Simulation summary

formula & system & method & remark & core-level N 1s binding energy (from the vacuum level of the adsorbate-free surface, calibrated to one measured line) [eV] \\
\hline
amorphous SiO2 with 4.1 OH per nm² & N atom (in C6H14NSi; bonded to 2 C and Si; accepting an H bond from O) of the adsorbed product of the step O-H* + SiMe3(NC4H8) → O-SiMe2(NC4H8)* + CH4, coverage 0.69 per nm² & r2SCAN ΔSCF on r2SCAN+rVV10 geometries & its lab check passed, but had no case like this; one small patch, and a learned potential made the glass; the surface is metastable, as it has a lower form; the product may have lower forms & 404.20 \\